Ca:ZrO₂ in the antipolar Pbca phase, 3.12 cation% Ca, with compensating V_O on 1.56% of O sites, polar-phase (111) in-plane lattice, ε_∥ = -1%, this phase in its lowest-energy epitaxial orientation, single quasirandom Zr₃₁CaO₆₃ supercell; r2SCAN+rVV10; Q_Bader(Ca), mean: 1.58 e; Q_Bader(Zr), mean: 2.69 e; Q_Bader(O), mean: -1.35 e
calcium-doped Hf₀.₅Zr₀.₅O₂ in the polar Pca2_1 phase, Ca on 3.12% of cation sites with compensating V_O on 1.56% of O sites, polar-phase (001) in-plane lattice, ε_∥ = +1%, this phase in its lowest-energy epitaxial orientation, single quasirandom Zr₁₆Hf₁₅CaO₆₃ supercell; r2SCAN+rVV10; Q_Bader(Ca), mean: 1.58 e; Q_Bader(Hf), mean: 2.73 e; Q_Bader(Zr), mean: 2.69 e; Q_Bader(O), mean: -1.36 e
Ca:HfO₂ in the antipolar Pbca phase, 3.12 cation% Ca, with compensating V_O on 1.56% of O sites, polar-phase (111) in-plane lattice, ε_∥ = +3%, this phase in its lowest-energy epitaxial orientation, single quasirandom Hf₃₁CaO₆₃ supercell; r2SCAN+rVV10; Q_Bader(Ca), mean: 1.60 e; Q_Bader(Hf), mean: 2.73 e; Q_Bader(O), mean: -1.37 e